Relaxed structures from a DFT study of Ta substituting for Al at the (211) twin boundary in θ-CuAl2

They can include metastable forms and reference structures, such as a clean host or a free molecule. Learned potentials proposed many of the starting structures, and made any amorphous part.

A periodic cell (Al95Cu48Ta), relaxed in r2SCAN with the first 24 atoms held:
144
Lattice="6.8402 -4.8015 0 1.689 9.603 0 0 0 28.1067" pbc="T T T"
Cu 1.464 2.077 0.713
Cu 2.308 6.878 0.713
Al 4.456 -0.753 1.02
Al 5.3 4.048 1.02
Al 5.98 -3.622 1.318
Al 6.825 1.18 1.318
Al 1.536 -0.371 1.495
Al 2.381 4.43 1.495
Al 3.8 1.877 1.702
Al 4.644 6.678 1.702
Cu 6.787 -1.255 1.821
Cu 7.631 3.546 1.821
Cu 1.587 2.341 26.371
Cu 2.431 7.142 26.371
Al 5.429 0.671 26.752
Al 6.273 5.473 26.752
Al 0.71 0.084 27.033
Al 1.554 4.885 27.033
Al 2.979 -1.721 27.088
Al 3.823 3.08 27.088
Al 6.177 -1.979 27.387
Al 7.022 2.823 27.387
Cu 3.087 0.707 27.653
Cu 3.932 5.509 27.653
Cu 5.334 0.294 3.06
Cu 6.179 5.097 3.054
Al 1.466 2.059 3.266
Al 2.313 6.864 3.265
Al 5.326 -2.191 3.714
Al 3.016 -0.567 3.667
Al 6.167 2.615 3.705
Al 3.862 4.238 3.673
Al 7.651 -0.081 3.999
Al 8.492 4.717 4.006
Cu 3.821 1.763 4.235
Cu 4.67 6.564 4.237
Cu 2.319 3.228 5.396
Cu 3.167 8.029 5.399
Al 5.321 0.239 5.625
Al 6.17 5.035 5.616
Al 6.829 -2.417 5.928
Al 7.672 2.393 5.93
Al 2.335 0.762 6.051
Al 3.189 5.562 6.061
Al 3.837 -1.896 6.35
Al 4.679 2.922 6.345
Cu 0.836 4.724 6.544
Cu 1.677 9.507 6.556
Cu 5.347 -3.435 7.744
Cu 6.189 1.409 7.725
Al 2.345 3.202 7.947
Al 3.175 7.964 7.959
Al 6.168 -1.078 8.319
Al 3.858 0.532 8.263
Al 4.683 5.337 8.287
Al 7.062 3.708 8.425
Al 0.875 1.054 8.654
Al 1.691 5.853 8.693
Cu 3.855 -1.956 8.897
Cu 4.688 2.874 8.906
Cu 2.357 -0.493 10.046
Cu 3.209 4.333 10.105
Al 5.369 -3.483 10.299
Al 6.171 1.35 10.268
Al 0.853 3.481 10.498
Al 3.223 1.844 10.703
Al 1.708 8.302 10.703
Al 4.078 6.639 10.764
Al 4.668 -0.751 11.005
Al 5.528 4.057 11.088
Cu 0.888 1.04 11.153
Cu 1.67 5.768 11.235
Cu 6.178 -2.243 12.267
Cu 6.943 2.501 12.342
Al 2.298 -0.641 12.593
Al 3.121 4.213 12.681
Al 6.972 0.001 12.958
Al 4.678 1.746 13.061
Al 5.711 6.475 13.066
Al 1.572 2.036 13.296
Ta 8.169 4.77 13.277
Al 2.332 6.887 13.318
Cu 4.573 -0.694 13.591
Cu 5.434 4.091 13.628
Cu 6.138 -2.201 14.708
Cu 6.975 2.616 14.786
Al 3.223 0.732 15.125
Al 3.981 5.553 15.061
Al 1.613 3.557 15.438
Al 6.083 0.288 15.533
Al 2.386 8.327 15.545
Al 6.858 5.118 15.571
Al 3.828 -1.891 15.764
Cu 0.846 1.165 15.802
Al 4.682 2.92 15.786
Cu 1.656 5.959 15.923
Cu 2.316 -0.347 17.13
Cu 3.151 4.459 17.137
Al 6.173 -2.138 17.297
Al 7.017 2.685 17.346
Al 4.644 0.527 17.735
Al 2.312 2.124 17.744
Al 5.463 5.339 17.76
Al 3.179 6.927 17.795
Al 6.838 -4.765 18.078
Al 7.671 -0.007 18.091
Cu 3.847 -1.793 18.317
Cu 4.666 2.997 18.319
Cu 5.356 -3.255 19.477
Cu 6.201 1.547 19.463
Al 2.355 -0.256 19.678
Al 3.192 4.547 19.686
Al 0.862 2.403 19.992
Al 1.71 7.2 19.997
Al 5.345 -0.786 20.119
Al 6.194 4.016 20.113
Al 3.85 1.86 20.433
Al 4.699 6.667 20.433
Cu 0.017 0.077 20.629
Cu 7.693 0.073 20.634
Cu 2.365 3.411 21.801
Cu 3.213 8.218 21.799
Al 5.379 -3.161 22.025
Al 6.219 1.64 22.02
Al 3.875 -0.517 22.363
Al 1.543 1.088 22.411
Al 4.719 4.282 22.364
Al 2.388 5.889 22.412
Al 6.864 -1.032 22.766
Al 7.712 3.77 22.765
Cu 3.886 1.953 22.971
Cu 4.728 6.754 22.974
Cu 5.382 0.519 24.173
Cu 6.229 5.319 24.17
Al 2.399 3.492 24.325
Al 3.242 8.296 24.323
Al 6.885 -3.405 24.614
Al 7.725 1.401 24.612
Al 4.513 -1.808 24.815
Al 5.361 2.992 24.818
Al 3.055 0.788 25.096
Al 3.903 5.591 25.099
Cu 6.896 -0.917 25.312
Cu 7.741 3.883 25.313

A periodic cell (Al95Cu48Ta), relaxed in r2SCAN with the first 24 atoms held:
144
Lattice="6.8402 -4.8015 0 1.689 9.603 0 0 0 28.1067" pbc="T T T"
Cu 1.464 2.077 0.713
Cu 2.308 6.878 0.713
Al 4.456 -0.753 1.02
Al 5.3 4.048 1.02
Al 5.98 -3.622 1.318
Al 6.825 1.18 1.318
Al 1.536 -0.371 1.495
Al 2.381 4.43 1.495
Al 3.8 1.877 1.702
Al 4.644 6.678 1.702
Cu 6.787 -1.255 1.821
Cu 7.631 3.546 1.821
Cu 1.587 2.341 26.371
Cu 2.431 7.142 26.371
Al 5.429 0.671 26.752
Al 6.273 5.473 26.752
Al 0.71 0.084 27.033
Al 1.554 4.885 27.033
Al 2.979 -1.721 27.088
Al 3.823 3.08 27.088
Al 6.177 -1.979 27.387
Al 7.022 2.823 27.387
Cu 3.087 0.707 27.653
Cu 3.932 5.509 27.653
Cu 5.328 0.277 3.06
Cu 6.17 5.079 3.06
Al 1.453 2.033 3.264
Al 2.299 6.833 3.262
Al 5.311 -2.207 3.709
Al 3.002 -0.604 3.673
Al 6.157 2.592 3.709
Al 3.846 4.198 3.675
Al 7.639 -0.112 4.017
Al 8.481 4.685 4.011
Cu 3.807 1.724 4.241
Cu 4.65 6.525 4.241
Cu 2.295 3.172 5.404
Cu 3.142 7.973 5.404
Al 5.296 0.176 5.614
Al 6.141 4.976 5.613
Al 6.799 -2.487 5.933
Al 7.642 2.312 5.931
Al 2.311 0.704 6.057
Al 3.155 5.505 6.06
Al 3.811 -1.951 6.357
Al 4.657 2.852 6.354
Cu 7.643 -0.165 6.572
Cu 8.484 4.636 6.559
Cu 5.307 -3.505 7.741
Cu 6.149 1.297 7.741
Al 2.302 3.077 7.953
Al 3.135 7.874 7.951
Al 3.801 0.43 8.281
Al 4.644 5.232 8.284
Al 6.146 -1.178 8.374
Al 6.983 3.62 8.36
Al 0.817 0.942 8.689
Al 1.658 5.743 8.707
Cu 3.802 -2.044 8.906
Cu 4.646 2.76 8.903
Cu 2.3 -0.604 10.075
Cu 3.158 4.205 10.101
Al 5.303 -3.594 10.271
Al 6.145 1.236 10.291
Al 0.819 3.324 10.563
Al 1.649 8.114 10.563
Al 3.153 1.726 10.715
Al 4.001 6.531 10.729
Al 4.639 -0.889 11.018
Al 5.487 3.897 11.04
Cu 0.816 0.83 11.25
Cu 1.647 5.646 11.255
Cu 6.139 -2.442 12.321
Cu 6.971 2.348 12.402
Al 2.3 -0.728 12.648
Al 3.137 4.073 12.677
Al 4.7 1.626 12.932
Al 7.83 4.668 12.931
Al 7.067 -0.226 12.987
Al 5.561 6.468 12.956
Al 1.579 1.914 13.36
Al 2.396 6.714 13.353
Cu 4.618 -0.79 13.538
Cu 5.459 4.037 13.576
Cu 6.323 -2.056 14.749
Cu 7.275 2.98 14.784
Al 3.342 0.747 15.085
Al 4.193 5.587 15.064
Al 2.771 8.528 15.291
Ta 6.147 0.623 15.406
Al 1.694 3.792 15.353
Al 7.182 5.31 15.549
Al 4.017 -1.801 15.766
Al 4.805 3.027 15.783
Cu 1.076 1.366 15.905
Cu 1.905 6.21 15.877
Cu 3.305 4.588 17.108
Cu 2.424 -0.217 17.166
Al 6.325 -1.915 17.27
Al 7.128 2.831 17.312
Al 4.751 0.654 17.713
Al 5.62 5.436 17.718
Al 2.455 2.294 17.784
Al 3.301 7.07 17.771
Al 0.952 5.031 17.982
Al 0.116 0.173 18.057
Cu 3.934 -1.689 18.307
Cu 4.777 3.137 18.336
Cu 5.455 -3.128 19.434
Cu 6.265 1.669 19.488
Al 2.435 -0.155 19.691
Al 3.256 4.662 19.667
Al 0.935 2.504 19.987
Al 1.763 7.307 19.983
Al 5.4 -0.669 20.123
Al 6.262 4.142 20.127
Al 3.908 1.968 20.411
Al 4.768 6.772 20.407
Cu 0.075 0.174 20.609
Cu 0.914 4.976 20.584
Cu 2.411 3.508 21.786
Cu 3.252 8.299 21.795
Al 5.421 -3.085 22.017
Al 6.27 1.716 22.034
Al 3.91 -0.457 22.354
Al 1.581 1.171 22.403
Al 4.755 4.346 22.359
Al 2.413 5.974 22.4
Al 6.908 -0.955 22.746
Al 7.75 3.852 22.756
Cu 3.913 2.015 22.963
Cu 4.758 6.815 22.956
Cu 5.403 0.562 24.164
Cu 6.245 5.367 24.168
Al 2.406 3.525 24.326
Al 3.258 8.328 24.332
Al 6.897 -3.376 24.599
Al 7.74 1.424 24.605
Al 4.526 -1.766 24.817
Al 5.373 3.033 24.818
Al 3.075 0.824 25.087
Al 3.917 5.627 25.081
Cu 6.904 -0.899 25.312
Cu 7.749 3.906 25.312

A periodic cell (Al95Cu48Ta), relaxed in r2SCAN with the first 24 atoms held:
144
Lattice="6.8402 -4.8015 0 1.689 9.603 0 0 0 28.1067" pbc="T T T"
Cu 1.464 2.077 0.713
Cu 2.308 6.878 0.713
Al 4.456 -0.753 1.02
Al 5.3 4.048 1.02
Al 5.98 -3.622 1.318
Al 6.825 1.18 1.318
Al 1.536 -0.371 1.495
Al 2.381 4.43 1.495
Al 3.8 1.877 1.702
Al 4.644 6.678 1.702
Cu 6.787 -1.255 1.821
Cu 7.631 3.546 1.821
Cu 1.587 2.341 26.371
Cu 2.431 7.142 26.371
Al 5.429 0.671 26.752
Al 6.273 5.473 26.752
Al 0.71 0.084 27.033
Al 1.554 4.885 27.033
Al 2.979 -1.721 27.088
Al 3.823 3.08 27.088
Al 6.177 -1.979 27.387
Al 7.022 2.823 27.387
Cu 3.087 0.707 27.653
Cu 3.932 5.509 27.653
Cu 5.318 0.292 3.055
Cu 6.163 5.094 3.057
Al 1.449 2.054 3.261
Al 2.295 6.853 3.265
Al 5.304 -2.191 3.711
Al 2.998 -0.574 3.676
Al 6.148 2.609 3.709
Al 3.844 4.227 3.672
Al 7.62 -0.086 4.01
Al 8.472 4.716 4.007
Cu 3.797 1.755 4.245
Cu 4.641 6.56 4.238
Cu 2.278 3.218 5.395
Cu 3.128 8.019 5.404
Al 5.287 0.218 5.619
Al 6.131 5.03 5.613
Al 6.785 -2.436 5.939
Al 7.624 2.369 5.937
Al 3.136 5.554 6.044
Al 2.292 0.749 6.057
Al 4.645 2.905 6.34
Al 3.801 -1.899 6.356
Cu 7.628 -0.102 6.566
Cu 8.469 4.693 6.558
Cu 5.289 -3.446 7.753
Cu 6.128 1.354 7.761
Al 2.274 3.147 7.949
Al 3.138 7.954 7.954
Al 3.775 0.503 8.282
Al 4.634 5.314 8.27
Al 6.135 -1.121 8.36
Al 6.958 3.686 8.352
Al 0.802 1.009 8.69
Al 1.636 5.833 8.69
Cu 3.808 -1.966 8.933
Cu 4.618 2.843 8.865
Cu 2.298 -0.537 10.085
Cu 3.139 4.301 10.05
Al 5.28 -3.532 10.299
Al 6.115 1.339 10.32
Al 0.831 3.414 10.537
Al 1.668 8.208 10.54
Al 3.147 1.822 10.69
Al 4.049 6.592 10.747
Al 4.652 -0.775 11.088
Al 5.429 3.959 11.056
Cu 0.805 0.91 11.233
Cu 1.688 5.739 11.248
Cu 6.195 -2.343 12.31
Cu 7.005 2.511 12.313
Al 2.351 -0.589 12.671
Al 3.148 4.211 12.684
Al 6.923 -0.011 12.895
Ta 4.547 1.746 13.035
Al 7.94 4.753 13.044
Al 5.629 6.528 13.03
Al 1.643 2.025 13.329
Al 2.427 6.81 13.313
Cu 4.642 -0.798 13.643
Cu 5.506 4.175 13.621
Cu 7.077 2.697 14.73
Cu 6.277 -2.146 14.764
Al 4.112 5.609 15.11
Al 3.261 0.72 15.154
Al 6.099 0.415 15.447
Al 2.59 8.396 15.394
Al 1.592 3.638 15.496
Al 7.021 5.14 15.582
Al 4.737 2.947 15.705
Al 3.951 -1.902 15.816
Cu 0.919 1.213 15.91
Cu 1.759 6.059 15.88
Cu 3.222 4.499 17.105
Cu 2.389 -0.307 17.154
Al 7.067 2.735 17.297
Al 6.27 -2.069 17.351
Al 4.755 0.542 17.711
Al 5.544 5.369 17.75
Al 2.404 2.17 17.787
Al 3.241 6.978 17.775
Al 0.063 0.049 18.086
Al 0.911 4.891 18.076
Cu 3.919 -1.768 18.327
Cu 4.742 3.03 18.276
Cu 5.424 -3.233 19.487
Cu 6.263 1.584 19.459
Al 2.417 -0.232 19.69
Al 3.256 4.571 19.665
Al 0.922 2.427 20.003
Al 1.764 7.231 19.997
Al 5.419 -0.754 20.12
Al 6.242 4.041 20.116
Al 3.912 1.898 20.414
Al 4.751 6.683 20.422
Cu 0.069 0.095 20.637
Cu 0.92 4.91 20.632
Cu 2.418 3.438 21.796
Cu 3.262 8.235 21.801
Al 5.421 -3.149 22.031
Al 6.263 1.661 22.017
Al 3.918 -0.5 22.354
Al 1.585 1.112 22.416
Al 4.764 4.295 22.358
Al 2.429 5.912 22.419
Al 6.909 -1.009 22.76
Al 7.75 3.786 22.767
Cu 3.922 1.968 22.969
Cu 4.769 6.77 22.965
Cu 5.408 0.53 24.167
Cu 6.25 5.331 24.173
Al 2.423 3.497 24.326
Al 3.265 8.297 24.328
Al 6.901 -3.395 24.605
Al 7.746 1.407 24.609
Al 4.533 -1.798 24.823
Al 5.376 3.004 24.82
Al 3.074 0.802 25.091
Al 3.917 5.603 25.091
Cu 6.912 -0.913 25.309
Cu 7.755 3.89 25.314

A periodic cell (Al95Cu48Ta), relaxed in r2SCAN with the first 24 atoms held:
144
Lattice="6.8402 -4.8015 0 1.689 9.603 0 0 0 28.1067" pbc="T T T"
Cu 1.464 2.077 0.713
Cu 2.308 6.878 0.713
Al 4.456 -0.753 1.02
Al 5.3 4.048 1.02
Al 5.98 -3.622 1.318
Al 6.825 1.18 1.318
Al 1.536 -0.371 1.495
Al 2.381 4.43 1.495
Al 3.8 1.877 1.702
Al 4.644 6.678 1.702
Cu 6.787 -1.255 1.821
Cu 7.631 3.546 1.821
Cu 1.587 2.341 26.371
Cu 2.431 7.142 26.371
Al 5.429 0.671 26.752
Al 6.273 5.473 26.752
Al 0.71 0.084 27.033
Al 1.554 4.885 27.033
Al 2.979 -1.721 27.088
Al 3.823 3.08 27.088
Al 6.177 -1.979 27.387
Al 7.022 2.823 27.387
Cu 3.087 0.707 27.653
Cu 3.932 5.509 27.653
Cu 5.325 0.283 3.057
Cu 6.168 5.081 3.056
Al 1.456 2.035 3.261
Al 2.297 6.838 3.265
Al 5.311 -2.204 3.71
Al 3.001 -0.594 3.681
Al 6.15 2.597 3.7
Al 3.843 4.201 3.671
Al 7.638 -0.117 4.012
Al 8.478 4.69 4.008
Cu 4.644 6.533 4.235
Cu 3.803 1.727 4.251
Cu 2.294 3.167 5.407
Cu 3.142 7.99 5.405
Al 5.3 0.18 5.609
Al 6.133 4.985 5.605
Al 6.8 -2.479 5.924
Al 7.645 2.314 5.915
Al 3.151 5.511 6.046
Al 2.342 0.711 6.131
Al 3.815 -1.926 6.334
Al 4.65 2.858 6.369
Cu 7.652 -0.163 6.561
Cu 8.486 4.646 6.553
Cu 5.304 -3.49 7.71
Cu 6.144 1.298 7.709
Al 3.121 7.88 7.946
Al 2.307 3.085 7.981
Al 6.95 3.633 8.312
Al 4.641 5.234 8.268
Al 6.156 -1.185 8.36
Al 3.788 0.501 8.456
Al 0.803 0.95 8.703
Al 1.645 5.742 8.697
Cu 3.774 -2.039 8.849
Cu 4.634 2.784 8.909
Cu 2.254 -0.621 10.08
Cu 3.156 4.221 10.119
Al 5.273 -3.562 10.24
Al 6.126 1.216 10.223
Al 1.613 8.133 10.515
Al 0.938 3.257 10.578
Al 3.982 6.541 10.727
Al 4.62 -0.921 10.932
Al 5.446 3.946 11.021
Cu 0.765 0.842 11.233
Ta 3.488 1.606 11.21
Cu 1.6 5.666 11.244
Cu 6.088 -2.351 12.283
Cu 6.933 2.435 12.287
Al 2.221 -0.696 12.637
Al 3.103 4.086 12.697
Al 7.808 4.708 12.941
Al 7.048 -0.142 13.013
Al 5.539 6.626 13.045
Al 1.497 1.98 13.307
Al 2.329 6.758 13.325
Cu 4.559 -0.567 13.495
Al 4.91 1.873 13.456
Cu 5.469 4.256 13.628
Cu 6.217 -1.964 14.717
Cu 7.058 2.798 14.742
Al 3.237 0.843 15.14
Al 4.072 5.658 15.096
Al 1.726 3.711 15.348
Al 2.558 8.503 15.332
Al 7.021 5.279 15.533
Al 6.193 0.441 15.566
Al 3.9 -1.767 15.725
Cu 0.913 1.338 15.832
Al 4.74 3.062 15.826
Cu 1.755 6.157 15.894
Cu 2.361 -0.222 17.127
Cu 3.203 4.605 17.133
Al 6.245 -1.974 17.288
Al 7.086 2.824 17.325
Al 4.707 0.634 17.735
Al 5.545 5.443 17.726
Al 2.356 2.28 17.751
Al 3.218 7.078 17.779
Al 0.055 0.163 18.047
Al 0.898 4.955 18.079
Cu 3.893 -1.693 18.288
Cu 4.728 3.113 18.306
Cu 5.414 -3.146 19.452
Cu 6.249 1.654 19.469
Al 2.394 -0.165 19.673
Al 3.239 4.65 19.683
Al 0.905 2.5 19.994
Al 1.744 7.297 20.008
Al 5.401 -0.687 20.107
Al 6.237 4.124 20.11
Al 3.897 1.954 20.416
Al 4.747 6.76 20.409
Cu 0.056 0.167 20.62
Cu 0.902 4.97 20.637
Cu 2.409 3.49 21.795
Cu 3.253 8.296 21.794
Al 5.409 -3.099 22.018
Al 6.256 1.707 22.027
Al 3.913 -0.464 22.349
Al 1.576 1.164 22.405
Al 4.758 4.336 22.356
Al 2.421 5.966 22.412
Al 6.901 -0.969 22.758
Al 7.744 3.834 22.756
Cu 3.915 2.006 22.968
Cu 4.759 6.807 22.959
Cu 5.403 0.556 24.169
Cu 6.247 5.36 24.17
Al 2.411 3.517 24.331
Al 3.255 8.316 24.328
Al 6.895 -3.378 24.609
Al 7.743 1.421 24.608
Al 4.525 -1.773 24.816
Al 5.374 3.029 24.82
Al 3.073 0.817 25.086
Al 3.917 5.621 25.086
Cu 6.905 -0.9 25.313
Cu 7.751 3.902 25.313

A periodic cell (Al95Cu48Ta), relaxed in r2SCAN with the first 24 atoms held:
144
Lattice="6.8402 -4.8015 0 1.689 9.603 0 0 0 28.1067" pbc="T T T"
Cu 1.464 2.077 0.713
Cu 2.308 6.878 0.713
Al 4.456 -0.753 1.02
Al 5.3 4.048 1.02
Al 5.98 -3.622 1.318
Al 6.825 1.18 1.318
Al 1.536 -0.371 1.495
Al 2.381 4.43 1.495
Al 3.8 1.877 1.702
Al 4.644 6.678 1.702
Cu 6.787 -1.255 1.821
Cu 7.631 3.546 1.821
Cu 1.587 2.341 26.371
Cu 2.431 7.142 26.371
Al 5.429 0.671 26.752
Al 6.273 5.473 26.752
Al 0.71 0.084 27.033
Al 1.554 4.885 27.033
Al 2.979 -1.721 27.088
Al 3.823 3.08 27.088
Al 6.177 -1.979 27.387
Al 7.022 2.823 27.387
Cu 3.087 0.707 27.653
Cu 3.932 5.509 27.653
Cu 5.332 0.299 3.057
Cu 6.175 5.101 3.059
Al 1.464 2.065 3.267
Al 2.308 6.866 3.267
Al 5.32 -2.183 3.712
Al 3.013 -0.56 3.673
Al 6.168 2.617 3.713
Al 3.858 4.243 3.671
Al 7.646 -0.079 4.004
Al 8.489 4.725 4.006
Cu 3.817 1.772 4.237
Cu 4.66 6.573 4.239
Cu 2.313 3.235 5.401
Cu 3.154 8.036 5.404
Al 5.322 0.249 5.612
Al 6.163 5.047 5.618
Al 6.818 -2.406 5.928
Al 7.661 2.396 5.934
Al 2.33 0.768 6.056
Al 3.174 5.569 6.059
Al 3.827 -1.869 6.342
Al 4.672 2.926 6.347
Cu 7.667 -0.082 6.561
Cu 8.511 4.724 6.564
Cu 5.329 -3.4 7.731
Cu 6.174 1.393 7.734
Al 2.324 3.185 7.958
Al 3.17 7.992 7.962
Al 3.827 0.549 8.285
Al 4.679 5.344 8.285
Al 6.164 -1.079 8.36
Al 7.005 3.725 8.351
Al 0.841 1.055 8.692
Al 1.687 5.853 8.688
Cu 3.824 -1.919 8.889
Cu 4.67 2.873 8.895
Cu 2.351 -0.464 10.103
Cu 3.187 4.322 10.095
Al 5.332 -3.42 10.272
Al 6.182 1.363 10.269
Al 1.7 8.277 10.54
Al 0.851 3.472 10.56
Al 4.069 6.66 10.74
Al 3.232 1.852 10.761
Al 4.683 -0.741 11.027
Al 5.528 4.069 10.998
Cu 1.701 5.784 11.243
Cu 0.834 0.982 11.253
Cu 6.172 -2.249 12.327
Cu 7.028 2.552 12.281
Al 2.364 -0.567 12.678
Al 3.171 4.188 12.665
Al 7.104 0.009 13.041
Al 4.812 1.772 13.037
Al 7.927 4.805 13.034
Al 5.62 6.591 13.028
Al 1.592 2.042 13.307
Al 2.481 6.89 13.288
Cu 4.689 -0.657 13.627
Cu 5.512 4.159 13.556
Cu 7.096 2.701 14.685
Cu 6.253 -2.09 14.792
Al 4.119 5.549 15.045
Al 3.307 0.81 15.076
Al 1.769 3.589 15.37
Al 2.488 8.409 15.484
Al 6.229 0.423 15.6
Al 7.018 5.117 15.579
Al 3.911 -1.889 15.738
Cu 0.957 1.242 15.829
Al 4.816 2.971 15.769
Cu 1.802 6.01 15.761
Cu 2.458 -0.283 17.096
Cu 3.218 4.495 17.105
Al 6.286 -2.049 17.333
Ta 7.149 2.794 17.383
Al 5.535 5.308 17.732
Al 3.185 6.971 17.739
Al 4.754 0.601 17.767
Al 2.369 2.178 17.783
Al 0.142 0.139 18.066
Al 0.905 4.915 18.081
Cu 3.891 -1.796 18.284
Cu 4.675 3.023 18.359
Cu 5.402 -3.222 19.466
Cu 6.194 1.539 19.566
Al 2.412 -0.237 19.681
Al 3.206 4.532 19.687
Al 0.892 2.413 20.003
Al 1.707 7.193 19.963
Al 5.372 -0.779 20.144
Al 6.243 4.021 20.088
Al 4.732 6.67 20.401
Al 3.851 1.868 20.457
Cu 0.051 0.098 20.638
Cu 0.89 4.865 20.66
Cu 2.383 3.413 21.833
Cu 3.213 8.206 21.769
Al 5.388 -3.163 22.017
Al 6.23 1.629 22.055
Al 4.736 4.274 22.341
Al 3.878 -0.523 22.364
Al 1.565 1.086 22.425
Al 2.397 5.892 22.415
Al 6.885 -1.042 22.787
Al 7.724 3.778 22.755
Cu 4.736 6.745 22.94
Cu 3.89 1.951 22.995
Cu 5.389 0.515 24.176
Cu 6.231 5.314 24.159
Al 2.408 3.489 24.343
Al 3.242 8.28 24.306
Al 6.88 -3.399 24.615
Al 7.729 1.404 24.611
Al 4.51 -1.814 24.802
Al 5.367 2.993 24.814
Al 3.053 0.779 25.095
Al 3.912 5.597 25.094
Cu 6.899 -0.916 25.319
Cu 7.746 3.887 25.312

A periodic cell (Al95Cu48Ta), relaxed in r2SCAN with the first 24 atoms held:
144
Lattice="6.8402 -4.8015 0 1.689 9.603 0 0 0 28.1067" pbc="T T T"
Cu 1.464 2.077 0.713
Cu 2.308 6.878 0.713
Al 4.456 -0.753 1.02
Al 5.3 4.048 1.02
Al 5.98 -3.622 1.318
Al 6.825 1.18 1.318
Al 1.536 -0.371 1.495
Al 2.381 4.43 1.495
Al 3.8 1.877 1.702
Al 4.644 6.678 1.702
Cu 6.787 -1.255 1.821
Cu 7.631 3.546 1.821
Cu 1.587 2.341 26.371
Cu 2.431 7.142 26.371
Al 5.429 0.671 26.752
Al 6.273 5.473 26.752
Al 0.71 0.084 27.033
Al 1.554 4.885 27.033
Al 2.979 -1.721 27.088
Al 3.823 3.08 27.088
Al 6.177 -1.979 27.387
Al 7.022 2.823 27.387
Cu 3.087 0.707 27.653
Cu 3.932 5.509 27.653
Cu 5.309 0.277 3.051
Cu 6.156 5.076 3.053
Al 1.431 2.021 3.251
Al 2.276 6.818 3.255
Al 5.286 -2.211 3.695
Al 2.982 -0.615 3.677
Al 6.132 2.589 3.698
Al 3.827 4.187 3.677
Al 7.612 -0.122 4.006
Al 8.456 4.681 4.008
Cu 3.773 1.713 4.236
Cu 4.62 6.517 4.229
Cu 2.248 3.153 5.389
Cu 3.097 7.961 5.389
Al 5.251 0.148 5.586
Al 6.096 4.962 5.596
Al 6.747 -2.511 5.924
Al 7.603 2.291 5.926
Al 3.1 5.492 6.037
Al 2.255 0.688 6.05
Al 3.755 -1.973 6.346
Al 4.604 2.847 6.334
Cu 7.583 -0.193 6.546
Cu 8.431 4.62 6.549
Cu 5.234 -3.53 7.725
Cu 6.07 1.272 7.692
Al 2.209 3.034 7.931
Al 3.065 7.843 7.93
Al 6.049 -1.195 8.341
Al 3.724 0.389 8.279
Al 6.904 3.594 8.335
Al 4.57 5.204 8.265
Al 0.714 0.893 8.708
Al 1.564 5.731 8.66
Cu 3.709 -2.081 8.888
Cu 4.561 2.729 8.859
Cu 3.043 4.179 10.02
Cu 2.194 -0.673 10.086
Al 6.058 1.208 10.239
Al 5.174 -3.621 10.269
Al 0.688 3.29 10.534
Al 3.038 1.672 10.635
Al 1.525 8.089 10.552
Al 3.901 6.475 10.746
Al 4.544 -0.913 11.015
Al 5.396 3.861 11.004
Cu 0.694 0.777 11.248
Cu 1.536 5.646 11.203
Cu 5.993 -2.455 12.325
Cu 6.865 2.326 12.397
Al 3.002 3.954 12.447
Al 2.181 -0.831 12.665
Al 4.577 1.598 12.819
Al 7.625 4.636 12.915
Al 7.047 -0.282 12.991
Al 5.452 6.473 13.012
Al 1.39 1.798 13.317
Al 2.232 6.477 13.48
Cu 4.56 -0.719 13.587
Cu 5.225 3.987 13.619
Cu 6.343 -1.958 14.779
Cu 7.139 2.877 14.813
Ta 2.275 3.646 15.006
Al 3.303 0.879 15.095
Al 4.238 5.654 15.227
Al 2.69 8.492 15.284
Al 6.442 0.432 15.549
Al 7.139 5.28 15.56
Al 4.019 -1.769 15.788
Cu 0.986 1.319 15.905
Al 4.855 2.968 15.901
Cu 1.897 6.191 15.981
Cu 2.482 -0.204 17.139
Al 6.37 -1.955 17.309
Cu 3.367 4.666 17.265
Al 7.209 2.855 17.375
Al 2.514 2.345 17.618
Al 4.832 0.663 17.716
Al 5.667 5.465 17.788
Al 3.351 7.128 17.826
Al 0.171 0.184 18.081
Al 1.042 4.961 18.064
Cu 4.019 -1.646 18.32
Cu 4.856 3.124 18.388
Cu 5.505 -3.118 19.482
Cu 6.366 1.654 19.489
Al 2.488 -0.144 19.693
Al 3.358 4.662 19.747
Al 1.038 2.508 19.921
Al 1.836 7.322 20.035
Al 5.482 -0.659 20.136
Al 6.344 4.135 20.166
Al 3.979 1.956 20.434
Al 4.832 6.805 20.436
Cu 0.148 0.207 20.637
Cu 0.989 4.968 20.634
Cu 2.46 3.495 21.811
Cu 3.311 8.314 21.824
Al 5.467 -3.082 22.043
Al 6.314 1.703 22.044
Al 3.966 -0.454 22.358
Al 1.63 1.18 22.425
Al 4.799 4.348 22.375
Al 2.474 5.976 22.432
Al 6.952 -0.953 22.767
Al 7.792 3.848 22.751
Cu 3.961 2.017 22.977
Cu 4.804 6.819 22.981
Cu 5.429 0.562 24.181
Cu 6.277 5.364 24.178
Al 2.442 3.523 24.343
Al 3.291 8.326 24.349
Al 6.916 -3.374 24.611
Al 7.76 1.422 24.605
Al 4.551 -1.765 24.833
Al 5.392 3.036 24.839
Al 3.093 0.833 25.089
Al 3.939 5.63 25.088
Cu 6.922 -0.896 25.318
Cu 7.767 3.903 25.31
